Calculated properties

Formula; Symmetry; System; experiment; Method; Remark; Result
Rb3NbO4; Imm2; -; -; HSE06+BSE; -; "lowest direct exciton binding energy 1.026 eV; n at 589 nm including e–h interaction 1.723"
InGa2P2As; Imm2; -; -; LDA; -; volume per atom 21.9 Å³/atom
Fe2CoPtNi2; P4mm; -1.6% biaxial strain in the (110) plane; -; r²SCAN; -; lowest zone-center optical phonon frequency (negative if imaginary) -289.9 cm^-1
Ca4Cu4SbAs3; I4mm, tetragonal; at 20 GPa; -; r²SCAN; -; "a 5.601 Å; c lattice constant 12.78 Å; mass per unit volume 6.306 g cm⁻³; nearest-neighbor distance averaged over all atoms 2.575 Å; shortest Ca nearest-neighbour distance 2.773 Å; longest Ca–neighbour distance in the first coordination sphere 3.332 Å"
Ti2SiN; R-3m, rhombohedral; -; -; GGA-PBEsol; -; volume per atom 12.3 Å³/atom
AcGaF6; R-3m, rhombohedral; -; -; r²SCAN; doubtful; directional harmonic mean hole mass ⟨1/mh*⟩⁻¹ 2.636 m_0
zinc-blende LiF; -; -; LiF (Fm-3m): band gap 13.6 eV (direct, at zone centre); DD-r2SCANH; -; computed energy band gap 14.15 eV
NaIrF6; R-3, rhombohedral; -; -; BLYP; -; ΔEf -2.07 eV per atom